Task: estimate the r2SCAN meta-GGA result for Zr3Ta4 (I4/mmm).
Answer: absorptive part of the interband relative permittivity at 0.5 eV 118, absorptive part of the interband relative permittivity at 0.75 eV 66, absorptive part of the interband relative permittivity at 1 eV 40, absorptive part of the interband relative permittivity at 1.25 eV 27, absorptive part of the interband relative permittivity at 1.5 eV 27 and absorptive part of the interband relative permittivity at 2 eV 14

Q: What does r2SCAN meta-GGA give for La2Pd3AgGe4 (P-4m2)?
A: The absorptive part of the interband relative permittivity at 0.5 eV is 52, the absorptive part of the interband relative permittivity at 0.75 eV is 35, the absorptive part of the interband relative permittivity at 1 eV is 26, the absorptive part of the interband relative permittivity at 1.25 eV is 20, the absorptive part of the interband relative permittivity at 1.5 eV is 16 and the absorptive part of the interband relative permittivity at 2 eV is 12.

Q: What does r2SCAN meta-GGA give for Hf3Mo2Ag (P4/mmm)?
A: The absorptive part of the interband relative permittivity at 0.5 eV is 98, the absorptive part of the interband relative permittivity at 0.75 eV is 65, the absorptive part of the interband relative permittivity at 1 eV is 42, the absorptive part of the interband relative permittivity at 1.25 eV is 31, the absorptive part of the interband relative permittivity at 1.5 eV is 22 and the absorptive part of the interband relative permittivity at 2 eV is 12.

Task: estimate the r2SCAN meta-GGA result for Sc2MgPd2 (P4/mbm).
Answer: absorptive part of the interband relative permittivity at 0.5 eV 86, absorptive part of the interband relative permittivity at 0.75 eV 61, absorptive part of the interband relative permittivity at 1 eV 35, absorptive part of the interband relative permittivity at 1.25 eV 23, absorptive part of the interband relative permittivity at 1.5 eV 18 and absorptive part of the interband relative permittivity at 2 eV 12

Task: estimate the r2SCAN meta-GGA result for Mg3Ag2Sn (P4/mmm).
Answer: absorptive part of the interband relative permittivity at 3 eV 5.3 and absorptive part of the interband relative permittivity at 5 eV 2.0

Task: estimate the r2SCAN+rVV10 result for In2Ga3Bi2 (C2/m).
Answer: absorptive part of the interband relative permittivity at 0.5 eV 151, absorptive part of the interband relative permittivity at 0.75 eV 88, absorptive part of the interband relative permittivity at 1 eV 69, absorptive part of the interband relative permittivity at 1.25 eV 54, absorptive part of the interband relative permittivity at 1.5 eV 40 and absorptive part of the interband relative permittivity at 2 eV 24

Task: estimate the r2SCAN meta-GGA result for Ca3Ag5Ga6 (Immm).
Answer: absorptive part of the interband relative permittivity at 3 eV 8.4 and absorptive part of the interband relative permittivity at 5 eV 4.9

Q: What does r2SCAN+U give for Sr2FeZrO6 (Fm-3m)?
A: The absorptive part of the interband relative permittivity at 3 eV is 0.64 and the absorptive part of the interband relative permittivity at 5 eV is 1.6.

Q: What does r2SCAN+rVV10 give for La6Ga2ON (Fm-3m)?
A: The absorptive part of the interband relative permittivity at 3 eV is 6.5 and the absorptive part of the interband relative permittivity at 5 eV is 7.9.

Task: estimate the r2SCAN meta-GGA result for Ta4Mn5Al (P4/mmm).
Answer: absorptive part of the interband relative permittivity at 0.5 eV 47, absorptive part of the interband relative permittivity at 0.75 eV 36, absorptive part of the interband relative permittivity at 1 eV 32, absorptive part of the interband relative permittivity at 1.25 eV 27, absorptive part of the interband relative permittivity at 1.5 eV 30 and absorptive part of the interband relative permittivity at 2 eV 29

Task: estimate the r2SCAN meta-GGA result for HfCu9In2 (R-3m).
Answer: absorptive part of the interband relative permittivity at 3 eV 12 and absorptive part of the interband relative permittivity at 5 eV 7.0

Task: estimate the r2SCAN meta-GGA result for CaZn13 (Fm-3c).
Answer: absorptive part of the interband relative permittivity at 0.5 eV 38, absorptive part of the interband relative permittivity at 0.75 eV 40, absorptive part of the interband relative permittivity at 1 eV 56, absorptive part of the interband relative permittivity at 1.25 eV 72, absorptive part of the interband relative permittivity at 1.5 eV 57 and absorptive part of the interband relative permittivity at 2 eV 47

Task: estimate the r2SCAN meta-GGA result for La3Au4Ge4 (Immm).
Answer: absorptive part of the interband relative permittivity at 0.5 eV 53, absorptive part of the interband relative permittivity at 0.75 eV 35, absorptive part of the interband relative permittivity at 1 eV 26, absorptive part of the interband relative permittivity at 1.25 eV 25, absorptive part of the interband relative permittivity at 1.5 eV 17 and absorptive part of the interband relative permittivity at 2 eV 17

Q: What does r2SCAN+rVV10 give for SrLa2AlO (P4/mmm)?
A: The absorptive part of the interband relative permittivity at 3 eV is 6.9 and the absorptive part of the interband relative permittivity at 5 eV is 5.0.

Task: estimate the r2SCAN meta-GGA result for Au7Sn3 (C2/m).
Answer: absorptive part of the interband relative permittivity at 0.5 eV 139, absorptive part of the interband relative permittivity at 0.75 eV 87, absorptive part of the interband relative permittivity at 1 eV 52, absorptive part of the interband relative permittivity at 1.25 eV 40, absorptive part of the interband relative permittivity at 1.5 eV 33 and absorptive part of the interband relative permittivity at 2 eV 20

Q: What does r2SCAN meta-GGA give for RhPd2AuIn4 (R-3m)?
A: The absorptive part of the interband relative permittivity at 3 eV is 10 and the absorptive part of the interband relative permittivity at 5 eV is 8.0.

Task: estimate the r2SCAN meta-GGA result for CoPtSn4 (P4/mmm).
Answer: absorptive part of the interband relative permittivity at 0.5 eV 42, absorptive part of the interband relative permittivity at 0.75 eV 25, absorptive part of the interband relative permittivity at 1 eV 25, absorptive part of the interband relative permittivity at 1.25 eV 20, absorptive part of the interband relative permittivity at 1.5 eV 21 and absorptive part of the interband relative permittivity at 2 eV 27

Task: estimate the r2SCAN meta-GGA result for CaPt2Ga (R-3m).
Answer: absorptive part of the interband relative permittivity at 0.5 eV 77, absorptive part of the interband relative permittivity at 0.75 eV 41, absorptive part of the interband relative permittivity at 1 eV 36, absorptive part of the interband relative permittivity at 1.25 eV 26, absorptive part of the interband relative permittivity at 1.5 eV 17 and absorptive part of the interband relative permittivity at 2 eV 13

Task: estimate the r2SCAN meta-GGA result for Y3NiSn3Ge2 (P-62m).
Answer: absorptive part of the interband relative permittivity at 0.5 eV 96, absorptive part of the interband relative permittivity at 0.75 eV 39, absorptive part of the interband relative permittivity at 1 eV 32, absorptive part of the interband relative permittivity at 1.25 eV 22, absorptive part of the interband relative permittivity at 1.5 eV 25 and absorptive part of the interband relative permittivity at 2 eV 21

Q: What does r2SCAN meta-GGA give for Ba3Pd4Ge4 (Immm)?
A: The absorptive part of the interband relative permittivity at 3 eV is 7.2 and the absorptive part of the interband relative permittivity at 5 eV is 5.9.

Task: estimate the r2SCAN meta-GGA result for SmMg2Cu9 (P63/mmc).
Answer: absorptive part of the interband relative permittivity at 3 eV 8.3 and absorptive part of the interband relative permittivity at 5 eV 5.9

Task: estimate the r2SCAN meta-GGA result for CaRuIrP2 (I-4m2).
Answer: absorptive part of the interband relative permittivity at 3 eV 12 and absorptive part of the interband relative permittivity at 5 eV 9.8

Task: estimate the r2SCAN meta-GGA result for MgIr2In4 (R-3m).
Answer: absorptive part of the interband relative permittivity at 3 eV 7.3 and absorptive part of the interband relative permittivity at 5 eV 4.8

Q: What does r2SCAN meta-GGA give for Sr2Ir3PdSb4 (P-4m2)?
A: The absorptive part of the interband relative permittivity at 3 eV is 6.9 and the absorptive part of the interband relative permittivity at 5 eV is 7.5.